Computed values

Ca2TlKBr6 (R3, No. 146) by PET-OMAD-S (machine-learned potential) -> heat of formation -1.85 eV/atom